{"formula": "amorphous Si67La20Zr13 oxynitride with 35% N", "xc": "r2SCAN+rVV10", "remark": "a learned potential made the glass", "specific heat capacity in the harmonic approximation at 500 K [J g⁻¹ K⁻¹]": 0.642, "specific heat capacity in the harmonic approximation at 600 K [J g⁻¹ K⁻¹]": 0.678}
{"formula": "a-Ta₀.₅₉Y₀.₃₅Ti₀.₀₆O₂.₁₂", "xc": "r2SCAN+rVV10", "remark": "a learned potential made the glass", "specific heat capacity in the harmonic approximation at 100 K [J g⁻¹ K⁻¹]": 0.143, "specific heat capacity in the harmonic approximation at 150 K [J g⁻¹ K⁻¹]": 0.212, "specific heat capacity in the harmonic approximation at 200 K [J g⁻¹ K⁻¹]": 0.265, "specific heat capacity in the harmonic approximation at 250 K [J g⁻¹ K⁻¹]": 0.305, "specific heat capacity in the harmonic approximation at 300 K [J g⁻¹ K⁻¹]": 0.335, "specific heat capacity in the harmonic approximation at 400 K [J g⁻¹ K⁻¹]": 0.373}
{"formula": "amorphous As50In10Ge8Se32", "xc": "r2SCAN+rVV10", "remark": "a learned potential made the glass", "specific heat capacity in the harmonic approximation at 500 K [J g⁻¹ K⁻¹]": 0.306, "specific heat capacity in the harmonic approximation at 600 K [J g⁻¹ K⁻¹]": 0.308}
{"formula": "a-Hf₀.₇Al₀.₃OxNy (N/(N+O) = 0.32)", "xc": "r2SCAN+rVV10", "remark": "a learned potential made the glass", "specific heat capacity in the harmonic approximation at 100 K [J g⁻¹ K⁻¹]": 0.118, "specific heat capacity in the harmonic approximation at 150 K [J g⁻¹ K⁻¹]": 0.179, "specific heat capacity in the harmonic approximation at 200 K [J g⁻¹ K⁻¹]": 0.229, "specific heat capacity in the harmonic approximation at 250 K [J g⁻¹ K⁻¹]": 0.268, "specific heat capacity in the harmonic approximation at 300 K [J g⁻¹ K⁻¹]": 0.298, "specific heat capacity in the harmonic approximation at 400 K [J g⁻¹ K⁻¹]": 0.337}
{"formula": "amorphous Ti54Nb40Hf6 oxide", "xc": "r2SCAN+rVV10", "remark": "a learned potential made the glass", "specific heat capacity in the harmonic approximation at 500 K [J g⁻¹ K⁻¹]": 0.645, "specific heat capacity in the harmonic approximation at 600 K [J g⁻¹ K⁻¹]": 0.669}
{"formula": "a-Si₀.₆₁Al₀.₁₅Mg₀.₁₃Zr₀.₁₁OxNy (N/(N+O) = 0.45)", "xc": "r2SCAN+rVV10", "remark": "a learned potential made the glass", "specific heat capacity in the harmonic approximation at 100 K [J g⁻¹ K⁻¹]": 0.206, "specific heat capacity in the harmonic approximation at 150 K [J g⁻¹ K⁻¹]": 0.351, "specific heat capacity in the harmonic approximation at 200 K [J g⁻¹ K⁻¹]": 0.477, "specific heat capacity in the harmonic approximation at 250 K [J g⁻¹ K⁻¹]": 0.583, "specific heat capacity in the harmonic approximation at 300 K [J g⁻¹ K⁻¹]": 0.669, "specific heat capacity in the harmonic approximation at 400 K [J g⁻¹ K⁻¹]": 0.796}
{"formula": "a-Hf₀.₆Al₀.₂Zr₀.₁₄Si₀.₀₆OxNy (N/(N+O) = 0.49)", "xc": "r2SCAN+rVV10", "remark": "a learned potential made the glass", "specific heat capacity in the harmonic approximation at 500 K [J g⁻¹ K⁻¹]": 0.367, "specific heat capacity in the harmonic approximation at 600 K [J g⁻¹ K⁻¹]": 0.381}
{"formula": "amorphous Sb28Se62Te10", "xc": "r2SCAN+rVV10", "remark": "a learned potential made the glass", "specific heat capacity in the harmonic approximation at 100 K [J g⁻¹ K⁻¹]": 0.202, "specific heat capacity in the harmonic approximation at 150 K [J g⁻¹ K⁻¹]": 0.229, "specific heat capacity in the harmonic approximation at 200 K [J g⁻¹ K⁻¹]": 0.242, "specific heat capacity in the harmonic approximation at 250 K [J g⁻¹ K⁻¹]": 0.248, "specific heat capacity in the harmonic approximation at 300 K [J g⁻¹ K⁻¹]": 0.252, "specific heat capacity in the harmonic approximation at 400 K [J g⁻¹ K⁻¹]": 0.255}
{"formula": "a-Al₀.₆₁Si₀.₂₅B₀.₁₄O₁.₆₂₅", "xc": "r2SCAN+rVV10", "remark": "a learned potential made the glass", "specific heat capacity in the harmonic approximation at 100 K [J g⁻¹ K⁻¹]": 0.247, "specific heat capacity in the harmonic approximation at 150 K [J g⁻¹ K⁻¹]": 0.414, "specific heat capacity in the harmonic approximation at 200 K [J g⁻¹ K⁻¹]": 0.560, "specific heat capacity in the harmonic approximation at 250 K [J g⁻¹ K⁻¹]": 0.682, "specific heat capacity in the harmonic approximation at 300 K [J g⁻¹ K⁻¹]": 0.782, "specific heat capacity in the harmonic approximation at 400 K [J g⁻¹ K⁻¹]": 0.929}
{"formula": "amorphous Hf58La21Ti21 oxide", "xc": "r2SCAN+rVV10", "remark": "a learned potential made the glass", "specific heat capacity in the harmonic approximation at 500 K [J g⁻¹ K⁻¹]": 0.374, "specific heat capacity in the harmonic approximation at 600 K [J g⁻¹ K⁻¹]": 0.386}
{"formula": "amorphous Fe76B12Co12", "xc": "DFT (r2SCAN)", "remark": "a learned potential made the glass", "specific heat capacity in the harmonic approximation at 100 K [J g⁻¹ K⁻¹]": 0.237, "specific heat capacity in the harmonic approximation at 150 K [J g⁻¹ K⁻¹]": 0.331, "specific heat capacity in the harmonic approximation at 200 K [J g⁻¹ K⁻¹]": 0.384, "specific heat capacity in the harmonic approximation at 250 K [J g⁻¹ K⁻¹]": 0.415, "specific heat capacity in the harmonic approximation at 300 K [J g⁻¹ K⁻¹]": 0.435, "specific heat capacity in the harmonic approximation at 400 K [J g⁻¹ K⁻¹]": 0.457}
{"formula": "a-C₀.₅₁H₀.₂₈Si₀.₂₁ (density 2.037 g/cm³)", "xc": "r2SCAN+rVV10", "remark": "a learned potential made the glass; the alloy has partly unmixed", "specific heat capacity in the harmonic approximation at 100 K [J g⁻¹ K⁻¹]": 0.230, "specific heat capacity in the harmonic approximation at 150 K [J g⁻¹ K⁻¹]": 0.409, "specific heat capacity in the harmonic approximation at 200 K [J g⁻¹ K⁻¹]": 0.581, "specific heat capacity in the harmonic approximation at 250 K [J g⁻¹ K⁻¹]": 0.739, "specific heat capacity in the harmonic approximation at 300 K [J g⁻¹ K⁻¹]": 0.880, "specific heat capacity in the harmonic approximation at 400 K [J g⁻¹ K⁻¹]": 1.11}
{"formula": "Fe₈₂Nb₁₈ metallic glass", "xc": "DFT (r2SCAN)", "remark": "a learned potential made the glass", "specific heat capacity in the harmonic approximation at 500 K [J g⁻¹ K⁻¹]": 0.388, "specific heat capacity in the harmonic approximation at 600 K [J g⁻¹ K⁻¹]": 0.391}
{"formula": "a-Si₀.₁Te₀.₉", "xc": "r2SCAN+rVV10", "remark": "a learned potential made the glass", "specific heat capacity in the harmonic approximation at 100 K [J g⁻¹ K⁻¹]": 0.169, "specific heat capacity in the harmonic approximation at 150 K [J g⁻¹ K⁻¹]": 0.188, "specific heat capacity in the harmonic approximation at 200 K [J g⁻¹ K⁻¹]": 0.197, "specific heat capacity in the harmonic approximation at 250 K [J g⁻¹ K⁻¹]": 0.202, "specific heat capacity in the harmonic approximation at 300 K [J g⁻¹ K⁻¹]": 0.204, "specific heat capacity in the harmonic approximation at 400 K [J g⁻¹ K⁻¹]": 0.208}
{"formula": "a-Ge₄₃S₄₀Te₁₇", "xc": "r2SCAN+rVV10", "remark": "a learned potential made the glass", "specific heat capacity in the harmonic approximation at 500 K [J g⁻¹ K⁻¹]": 0.368, "specific heat capacity in the harmonic approximation at 600 K [J g⁻¹ K⁻¹]": 0.371}
{"formula": "a-Hf₀.₇₆Ta₀.₁₇Zr₀.₀₇O₂.₀₈₅", "xc": "r2SCAN+rVV10", "remark": "a learned potential made the glass", "specific heat capacity in the harmonic approximation at 500 K [J g⁻¹ K⁻¹]": 0.331, "specific heat capacity in the harmonic approximation at 600 K [J g⁻¹ K⁻¹]": 0.343}
{"formula": "a-Al₀.₆₉La₀.₃₁O₁.₅", "xc": "r2SCAN+rVV10", "remark": "a learned potential made the glass", "specific heat capacity in the harmonic approximation at 100 K [J g⁻¹ K⁻¹]": 0.198, "specific heat capacity in the harmonic approximation at 150 K [J g⁻¹ K⁻¹]": 0.304, "specific heat capacity in the harmonic approximation at 200 K [J g⁻¹ K⁻¹]": 0.391, "specific heat capacity in the harmonic approximation at 250 K [J g⁻¹ K⁻¹]": 0.460, "specific heat capacity in the harmonic approximation at 300 K [J g⁻¹ K⁻¹]": 0.513, "specific heat capacity in the harmonic approximation at 400 K [J g⁻¹ K⁻¹]": 0.586}
{"formula": "amorphous Ti51Al31Zr18 oxide", "xc": "r2SCAN+rVV10", "remark": "a learned potential made the glass", "specific heat capacity in the harmonic approximation at 500 K [J g⁻¹ K⁻¹]": 0.780, "specific heat capacity in the harmonic approximation at 600 K [J g⁻¹ K⁻¹]": 0.812}
{"formula": "a-Hf₀.₃₆Sc₀.₂₆Zr₀.₂₃Al₀.₁₅O₁.₇₉₅", "xc": "r2SCAN+rVV10", "remark": "a learned potential made the glass", "specific heat capacity in the harmonic approximation at 100 K [J g⁻¹ K⁻¹]": 0.150, "specific heat capacity in the harmonic approximation at 150 K [J g⁻¹ K⁻¹]": 0.238, "specific heat capacity in the harmonic approximation at 200 K [J g⁻¹ K⁻¹]": 0.308, "specific heat capacity in the harmonic approximation at 250 K [J g⁻¹ K⁻¹]": 0.360, "specific heat capacity in the harmonic approximation at 300 K [J g⁻¹ K⁻¹]": 0.398, "specific heat capacity in the harmonic approximation at 400 K [J g⁻¹ K⁻¹]": 0.448}
{"formula": "amorphous Sb37Te63", "xc": "r2SCAN+rVV10", "remark": "a learned potential made the glass", "specific heat capacity in the harmonic approximation at 500 K [J g⁻¹ K⁻¹]": 0.197, "specific heat capacity in the harmonic approximation at 600 K [J g⁻¹ K⁻¹]": 0.198}
{"formula": "Co₂₁Fe₅₉Ga₇Zr₁₃ metallic glass", "xc": "DFT (r2SCAN)", "remark": "a learned potential made the glass", "specific heat capacity in the harmonic approximation at 100 K [J g⁻¹ K⁻¹]": 0.232, "specific heat capacity in the harmonic approximation at 150 K [J g⁻¹ K⁻¹]": 0.306, "specific heat capacity in the harmonic approximation at 200 K [J g⁻¹ K⁻¹]": 0.342, "specific heat capacity in the harmonic approximation at 250 K [J g⁻¹ K⁻¹]": 0.362, "specific heat capacity in the harmonic approximation at 300 K [J g⁻¹ K⁻¹]": 0.373, "specific heat capacity in the harmonic approximation at 400 K [J g⁻¹ K⁻¹]": 0.385}
{"formula": "amorphous Ta52Ba19Ga17Ge12 oxide", "xc": "r2SCAN+rVV10", "remark": "a learned potential made the glass", "specific heat capacity in the harmonic approximation at 500 K [J g⁻¹ K⁻¹]": 0.381, "specific heat capacity in the harmonic approximation at 600 K [J g⁻¹ K⁻¹]": 0.395}
{"formula": "B₁₉Co₂₈Fe₄₁P₁₂ metallic glass", "xc": "DFT (r2SCAN)", "remark": "a learned potential made the glass", "specific heat capacity in the harmonic approximation at 100 K [J g⁻¹ K⁻¹]": 0.232, "specific heat capacity in the harmonic approximation at 150 K [J g⁻¹ K⁻¹]": 0.335, "specific heat capacity in the harmonic approximation at 200 K [J g⁻¹ K⁻¹]": 0.400, "specific heat capacity in the harmonic approximation at 250 K [J g⁻¹ K⁻¹]": 0.441, "specific heat capacity in the harmonic approximation at 300 K [J g⁻¹ K⁻¹]": 0.469, "specific heat capacity in the harmonic approximation at 400 K [J g⁻¹ K⁻¹]": 0.502}
{"formula": "a-In₀.₅₅Sn₀.₄₅O₁.₇₂₅", "xc": "r2SCAN+rVV10", "remark": "a learned potential made the glass", "specific heat capacity in the harmonic approximation at 100 K [J g⁻¹ K⁻¹]": 0.160, "specific heat capacity in the harmonic approximation at 150 K [J g⁻¹ K⁻¹]": 0.234, "specific heat capacity in the harmonic approximation at 200 K [J g⁻¹ K⁻¹]": 0.291, "specific heat capacity in the harmonic approximation at 250 K [J g⁻¹ K⁻¹]": 0.334, "specific heat capacity in the harmonic approximation at 300 K [J g⁻¹ K⁻¹]": 0.365, "specific heat capacity in the harmonic approximation at 400 K [J g⁻¹ K⁻¹]": 0.403}
{"formula": "a-Si₀.₉₄Y₀.₀₆OxNy (N/(N+O) = 0.48)", "xc": "r2SCAN+rVV10", "remark": "a learned potential made the glass", "specific heat capacity in the harmonic approximation at 500 K [J g⁻¹ K⁻¹]": 0.904, "specific heat capacity in the harmonic approximation at 600 K [J g⁻¹ K⁻¹]": 0.967}
{"formula": "a-Hf₀.₇Al₀.₂₂Zr₀.₀₈OxNy (N/(N+O) = 0.3)", "xc": "r2SCAN+rVV10", "remark": "a learned potential made the glass", "specific heat capacity in the harmonic approximation at 100 K [J g⁻¹ K⁻¹]": 0.119, "specific heat capacity in the harmonic approximation at 150 K [J g⁻¹ K⁻¹]": 0.180, "specific heat capacity in the harmonic approximation at 200 K [J g⁻¹ K⁻¹]": 0.229, "specific heat capacity in the harmonic approximation at 250 K [J g⁻¹ K⁻¹]": 0.268, "specific heat capacity in the harmonic approximation at 300 K [J g⁻¹ K⁻¹]": 0.297, "specific heat capacity in the harmonic approximation at 400 K [J g⁻¹ K⁻¹]": 0.334}
{"formula": "a-As₂₁Ge₂₉Se₈Te₄₂", "xc": "r2SCAN+rVV10", "remark": "a learned potential made the glass", "specific heat capacity in the harmonic approximation at 500 K [J g⁻¹ K⁻¹]": 0.254, "specific heat capacity in the harmonic approximation at 600 K [J g⁻¹ K⁻¹]": 0.255}
{"formula": "a-As₉Sb₁₉Se₇Te₆₅", "xc": "r2SCAN+rVV10", "remark": "a learned potential made the glass", "specific heat capacity in the harmonic approximation at 100 K [J g⁻¹ K⁻¹]": 0.175, "specific heat capacity in the harmonic approximation at 150 K [J g⁻¹ K⁻¹]": 0.193, "specific heat capacity in the harmonic approximation at 200 K [J g⁻¹ K⁻¹]": 0.200, "specific heat capacity in the harmonic approximation at 250 K [J g⁻¹ K⁻¹]": 0.204, "specific heat capacity in the harmonic approximation at 300 K [J g⁻¹ K⁻¹]": 0.206, "specific heat capacity in the harmonic approximation at 400 K [J g⁻¹ K⁻¹]": 0.208}
{"formula": "a-Al₀.₅₁Si₀.₂₉Ca₀.₂O₁.₅₄₅", "xc": "r2SCAN+rVV10", "remark": "a learned potential made the glass", "specific heat capacity in the harmonic approximation at 100 K [J g⁻¹ K⁻¹]": 0.268, "specific heat capacity in the harmonic approximation at 150 K [J g⁻¹ K⁻¹]": 0.428, "specific heat capacity in the harmonic approximation at 200 K [J g⁻¹ K⁻¹]": 0.560, "specific heat capacity in the harmonic approximation at 250 K [J g⁻¹ K⁻¹]": 0.669, "specific heat capacity in the harmonic approximation at 300 K [J g⁻¹ K⁻¹]": 0.756, "specific heat capacity in the harmonic approximation at 400 K [J g⁻¹ K⁻¹]": 0.880}
{"formula": "a-Sn₀.₆₆Hf₀.₁₈In₀.₁₆O₁.₉₂", "xc": "r2SCAN+rVV10", "remark": "a learned potential made the glass", "specific heat capacity in the harmonic approximation at 100 K [J g⁻¹ K⁻¹]": 0.144, "specific heat capacity in the harmonic approximation at 150 K [J g⁻¹ K⁻¹]": 0.216, "specific heat capacity in the harmonic approximation at 200 K [J g⁻¹ K⁻¹]": 0.273, "specific heat capacity in the harmonic approximation at 250 K [J g⁻¹ K⁻¹]": 0.315, "specific heat capacity in the harmonic approximation at 300 K [J g⁻¹ K⁻¹]": 0.346, "specific heat capacity in the harmonic approximation at 400 K [J g⁻¹ K⁻¹]": 0.386}
{"formula": "amorphous Si15Ge5Se80", "xc": "r2SCAN+rVV10", "remark": "a learned potential made the glass", "specific heat capacity in the harmonic approximation at 500 K [J g⁻¹ K⁻¹]": 0.340, "specific heat capacity in the harmonic approximation at 600 K [J g⁻¹ K⁻¹]": 0.344}
{"formula": "a-Si₀.₅₄Ge₀.₂₇Al₀.₁₉O₁.₉₀₅", "xc": "r2SCAN+rVV10", "remark": "a learned potential made the glass; the cells have voids", "specific heat capacity in the harmonic approximation at 100 K [J g⁻¹ K⁻¹]": 0.250, "specific heat capacity in the harmonic approximation at 150 K [J g⁻¹ K⁻¹]": 0.381, "specific heat capacity in the harmonic approximation at 200 K [J g⁻¹ K⁻¹]": 0.488, "specific heat capacity in the harmonic approximation at 250 K [J g⁻¹ K⁻¹]": 0.576, "specific heat capacity in the harmonic approximation at 300 K [J g⁻¹ K⁻¹]": 0.649, "specific heat capacity in the harmonic approximation at 400 K [J g⁻¹ K⁻¹]": 0.758}